compound  symmetry  case  theory  result
AsINi2  -  film, in (11-20) orientation,, thickness ≈ 8 Å, indices referred to the ordered cell  LDA  work function 4.90 eV
BCNb3  No. 26  -  PBEsol  energy of formation -0.50 eV per atom
alpha-OPb  No. 129  2D slab, 5 monolayers  rev-vdW-DF2  ionization potential 4.36 eV
orthorhombic NiGe  Pnma  (100) surface, 8.0 Å film  r2SCAN+rVV10  density of states within about 0.2 eV of the Fermi level 0.548 states/eV per atom
Na4PtRuSb4  No. 2  neutral Pt-on-Na antisite (15-fold site), 30 atoms per supercell, pure elements as reference  PBE  defect formation energy 0.48 eV
BeCdSeTe  No. 156  Sb substituting for Se, 11.1% Sb-doped  r2SCAN  net spin moment of the cell 0.999 μB; largest spin moment on one atom 0.217 μB
BaH2  No. 62  -  HSE06  theoretical widest gap near the Fermi level 3.841 eV; theoretical gap between filled and empty levels 3.841 eV
CsNC  Amm2  (010) surface, 11.5 Å film  PBEsol  surface energy 0.13 J/m²